Simulation summary

SnNiCoTi in F$\bar{4}$3m was studied in r2SCAN meta-GGA, where its Ti 3d orbital occupancy per atom equals 3.0, its centre of gravity of the occupied Ti 3d states with respect to the Fermi energy equals -2.54 eV, its Co 3d orbital occupancy per atom equals 7.9, its centre of gravity of the occupied Co 3d states with respect to the Fermi energy equals -2.69 eV, its Ni 3d orbital occupancy per atom equals 8.9 and its centre of gravity of the occupied Ni 3d states with respect to the Fermi energy equals -2.47 eV.
Within r²SCAN+rVV10, Sn$_2$Sr$_2$AsP in P4mm is found to have a shear modulus G of 25.7 GPa, a Young modulus of 64.8 GPa, a Poisson's ratio ν of 0.26, a density of 4.95 g/cc, a K of 45.4 GPa and a universal anisotropy factor A$_U$ of 1.9.
Within r2SCAN meta-GGA, CuZrAs$_2$ in P4/nmm is found to have a shear modulus G of 51.9 GPa, a Young modulus of 136 GPa, a Poisson's ratio ν of 0.31, a density of 7.46 g/cc, a K of 121 GPa and a universal anisotropy factor A$_U$ of 0.10.
SbSO$_4$F$_3$ in P2$_1$2$_1$2$_1$ was studied in r²SCAN+rVV10, where its energy above the convex hull equals 0.0 meV/atom, its cohesive energy equals 4.01 eV atom⁻¹, its density equals 3.82 g/cc and its formation enthalpy with spin-orbit coupling equals -1.791 eV atom⁻¹.
AlCoSm$_3$S$_7$ in P6$_3$ was studied in r²SCAN shifted to the HSE06 gap, where its refractive index in the long-wavelength limit equals 2.49, its electronic contribution to the dielectric constant equals 6.19, its refractive index at 589 nm equals 2.73, its birefringence in the long-wavelength limit equals 0.083, its optical birefringence at 589 nm equals 0.434 and its direct optical absorption onset E$_{onset}$ at 1 μm⁻¹ equals 2.18 eV.
LaCu4Al6 in P-6m2 was studied in r2SCAN meta-GGA, where its average volume of lanthanum atoms by Bader partitioning equals 22.0 Å^3, its average volume of copper atoms by Bader partitioning equals 22.2 Å^3 and its average volume of aluminum atoms by Bader partitioning equals 10.6 Å^3.
Within r2SCAN meta-GGA, PuK$_2$Rb$_3$O$_6$ in C2/m is found to have a hole effective mass along a direction 12° from [101] of 4.3 m_e, a hole mass along the b-axis of 9.0 m_e and a hole effective mass along a direction 12° from [10$\bar{1}$] of 9.2 m_e.
Bi$_2$PdBa$_3$ in Pnma was studied in r²SCAN+rVV10 shifted to the HSE06 gap, where its refractive index n$_a$ at 589 nm equals 4.36, its refractive index along the b axis at 589 nm equals 3.69 and its RI at 589 nm (along c) equals 4.09.
Within r²SCAN+U, PbNiPdO4 in Imma is found to have a closest Pd–O contact distance of 2.03 Å, a closest Ni–O contact distance of 2.10 Å and a closest Pb–O contact distance of 2.22 Å.
Within r2SCAN meta-GGA, neighborite (MgNaF$_3$) is found to have a shear modulus G of 47.0 GPa, a Young modulus of 117 GPa, a Poisson's ratio ν of 0.25, a density of 3.12 g/cc, a K of 77.9 GPa and a universal anisotropy factor A$_U$ of 0.07. Experimentally, it has a shear modulus of 46.7 GPa (orthorhombic perovskite, single crystal, 298 K, isotropic average), a density of 3.058 g/cm³ (neighborite, perovskite type, Pcmn, X-ray density) and a bulk modulus of 75.7 GPa (orthorhombic perovskite, single crystal, 298 K, adiabatic).
Within r2SCAN meta-GGA, CdPdLi in P3m1 is found to have an average Bader charge of Li of 0.85 e, an average Bader charge of Pd of -0.84 e and an average Bader charge of Cd of -0.01 e.
FeF$_3$·9H$_2$O in R3 was studied in r²SCAN+U+rVV10 shifted to the HSE06 gap, where its refractive index at 589 nm (E ⊥ c) equals 1.45 and its RI at 589 nm (along c) equals 1.46.